First-principles data

Crystal, Symmetry, Case, Method, Remark, Result
ordered In0.4Ga0.6Sb0.2As0.8, R3m, -, SG4, -, volume per atom 26 A^3/atom
CsHgBiF6, P3, -, r²SCAN, -, C44 -3.26 GPa
Mg3Pd6Ag2Au, C2/m, -0.8% biaxial strain in the (001) plane, r²SCAN, -, DOS within ~0.4 eV of EF 0.324 states/eV per atom; strain energy Es 1.631 meV per atom; average in-plane stress (tensile positive) -2.084 GPa
LaAlSe2, P2_1, on the lattice of LaGaSe2, PBEsol, -, lowest optical phonon frequency at Γ (imaginary shown as negative) 62.24 cm^-1
Au2S, Pn-3m, +1.6% uniaxial strain along [111], DD-r2SCANH, -, calculated minimum direct energy gap 3.242 eV
Mg4Mn3RuAl4, Immm, -, r²SCAN, doubtful, transverse elastic wave velocity in the polycrystal 3.616 km/s; θD from elastic constants 443.4 K
LaZnGa3, I4mm, -, HSE06, -, volume per atom 20 A^3/atom
SnSi7, P-4m2, -, GFN1-xTB (tight binding), doubtful: the gap is so narrow that the bands may be crossed or inverted, calculated band gap Eg 0.1 eV
SnPtS2Te2, P2/m, -, optB88-vdW, -, DOS within ~0.2 eV of EF 0.132 states/eV per atom; isotropic shear modulus μ (Hill approximation) 19.57 GPa; Young's modulus E in the Hill approximation 49.41 GPa; VRH Poisson's ratio 0.262; aggregate compressional wave velocity VP 3.032 km/s; transverse elastic wave velocity in the polycrystal 1.722 km/s
MgTaCu2, Pmmm, -, LDA, -, E_f 0.0 eV atom⁻¹
ordered Mg0.5Cd0.5S0.75Se0.25, P3m1, -, DD-PBE0, -, calculated minimum direct energy gap 2.781 eV
MgZrIrCo, F-43m, -, PBEsol, -, lowest optical phonon frequency at Γ (imaginary shown as negative) 168.9 cm^-1
BeZnGe2As4, I-4, -, SevenNet-l3i5+D3(BJ) (machine-learned potential), without LO-TO splitting, highest optical phonon frequency at Γ 517 cm^-1
CoAl7, Fm-3m, -, PET-OMat-S (machine-learned potential), -, E_f -0.1 eV atom⁻¹
NaNiTiS4, Cm, at 2.5 GPa, PBEsol+DMFT, -, maximum long-time d-shell magnetic moment in the paramagnetic phase 0.169 μ_B; largest equal-time local magnetic moment of any d shell 1.409 μ_B; quasiparticle mass enhancement factor m*/mb 1.191
MnTiF6, Fm-3m, -, LAK, -, net magnetization 0.6 Bohr magnetons per atom
Cs2SnZn2Te4, C2/m, -, PBEsol+U, -, directionally averaged hole effective mass (harmonic mean) 0.732 m_e
B2Al2N3As, Pmm2, -, LAK, -, DOS within ~0.2 eV of EF 0.174 states/eV per atom
SrPb4Se2S3, Immm, -, PBEsol, -, volume per atom 27 A^3/atom
CoNiZnGa, I-4m2, -, HSE06, -, volume per atom 12 A^3/atom
MoPt, Pmma, -, LDA, -, lowest optical phonon frequency at Γ (imaginary shown as negative) 94.07 cm^-1
Na3HF2, Immm, -, evGW0@r2SCAN, -, calculated band gap Eg 8.8 eV
Mo2P3, P-6m2, +0.75% biaxial strain in the (0001) plane, r²SCAN, -, volume per atom 16 A^3/atom
Sr4SbCl5, Immm, -, PBEsol, without LO-TO splitting, highest optical phonon frequency at Γ 196 cm^-1